We ran DFT (PBEsol) on Zr3Pt3GeSi2 (space group Imm2) and found that its mean electronic dielectric constant ε∞ is 16.52 and its long-wavelength index of refraction (isotropic average) is 4.064.